Task: estimate the r2SCAN+rVV10 result for PuOCl [R-3m].
Answer: effective mass of electrons 9.80 m_e

Task: estimate the DFT (r2SCAN) result for CaSc2O4 [Pnma].
Answer: effective mass of electrons 1.10 m_e